DFT results

r2SCAN+SOC run on Mg₂NiAg intermetallic in P4/mmm, Zn incorporated on the Ag sublattice (Zn_Ag), 1 in every 8 substituted finished: density of electronic states g(E) within roughly 0.4 eV on either side of the Fermi level = 0.408 states/eV per atom
r²SCAN run on 6R-TaSe₂, N incorporated on the Se sublattice (N_Se) (site 3 of 4), 1 in every 16 substituted finished: density of electronic states g(E) within roughly 0.4 eV on either side of the Fermi level = 0.522 states/eV per atom
r²SCAN run on MgLa₂ intermetallic in I4/mmm finished: density of electronic states g(E) within roughly 0.4 eV on either side of the Fermi level = 1.161 states/eV per atom
rVV10 run on Ta2WMoSe8 in P3m1, Nb substituting for Ta (site 2 of 2), 1 in 6 finished: density of electronic states g(E) within roughly 0.4 eV on either side of the Fermi level = 0.387 states/eV per atom